{"compound": "FeSi-type ruthenium monosilicide", "system": "interstitial potassium (K_i)", "method": "HSE", "remark": "the guest may have taken a host atom's site", "nearest-neighbour distance dNN of K (neighbour: Ru), charge +1 [Å]": 2.44, "nearest-neighbour distance dNN of K (neighbour: Ru), charge 0 [Å]": 2.44}